Cr2OCl2 (Fddd) (transition: Néel) was studied in r²SCAN linear response, where its Weiss temperature from linear-response exchange parameters equals -147 K.
Ba2SbBr (Fm-3m) was studied in HSEsol, where its calculated min. direct gap equals 1.83 eV, its calculated density equals 5.66 g cm⁻³ and its signed distance to the hull of all other phases (positive above) equals 67 meV/atom.
Within r²SCANh, RbLuW2O8 (C2/c) is found to have a calculated min. direct gap of 4.86 eV, a calculated band-gap energy (incl. SOC) of 4.83 eV, a calculated density of 8.04 g cm⁻³ and a signed distance to the hull of all other phases (positive above) of -35 meV/atom.
Si(BO3)Cl (P-1) was studied in HSE06, where its calculated min. direct gap equals 7.66 eV.
Within PBE, RbSiBO4 (P63) is found to have a calculated density of 3.53 g cm⁻³, a signed distance to the hull of all other phases (positive above) of 59 meV/atom and a cohesive energy of 5.89 eV atom⁻¹.
cubic spinel CdIn2O4 was studied in r²SCAN+rVV10, where its bulk modulus equals 152 GPa.
Within r²SCAN+rVV10, CoICl (Cc) is found to have a net magnetic moment μ of 0.00 μ_B/atom.
L12 ScIr3 (Pm-3m) was studied in PBE, where its enthalpy of formation equals -0.60 eV atom⁻¹.
MgPdHg2Bi2 (F222) was studied in PBE, where its calculated density equals 10.76 g cm⁻³, its signed distance to the hull of all other phases (positive above) equals 86 meV/atom, its cohesive energy equals 1.92 eV atom⁻¹ and its Fermi-level density of states equals 0.43 per eV per atom.
Within HSE06, melilite-type Sm2Be2SiO7 is found to have an enthalpy of formation of -3.28 eV atom⁻¹.
Within PBE, NaOs2P2 (I4/mmm) (compare: mixture) is found to have a DFT-PBE atomic volume of 16.02 Å3/atom and a PBE formation energy of -0.336 eV atom⁻¹.
Within r2SCAN, NaSb (P21/c) is found to have a r2SCAN high-frequency relative permittivity of 10.50.
AgBaF6 (C2/m) was studied in r2SCAN, where its largest site-resolved magnetic moment equals 0.38 μB, its saturation magnetic polarisation Js equals 0.00 T and its energy of the lowest non-ferromagnetic order relative to the ferromagnetic state equals -9 meV per magnetic atom.
zinc-blende MgTe was studied in r²SCAN+rVV10, where its net magnetic moment μ equals 0.00 μ_B/atom.
Within r2SCAN, W2Mn3B5 (Cmcm) is found to have a cohesive energy of 6.08 eV atom⁻¹ and a Fermi-level density of states of 0.236 per eV per atom.
BaBeTe2 (C2/c) was studied in r2SCAN, where its enthalpy of formation equals -1.17 eV atom⁻¹.